Calculated properties

Q: What does SevenNet-0 (machine-learned potential) give for the (11-20) face of hexagonal Mn1 Te1 [P6_3/mmc] (6.1 Å thick film)?
A: The surface formation energy is 0.52 J/m2.